Crystal & System & Theory & Sr Bader charge [e] & Hirshfeld moment on Sr [Bohr magnetons] & Total magnetic moment [Bohr magnetons] & Closest Sr–N distance [angstrom] \\
\hline
one Sr adatom on free-standing monolayer h-BN with a tetravacancy (one N and its three neighbours removed) whose 6 rim atoms each hold one H & at its adsorption site & r2SCAN+rVV10 & 0.20 & 0.00 & 0.0 & 2.90 \\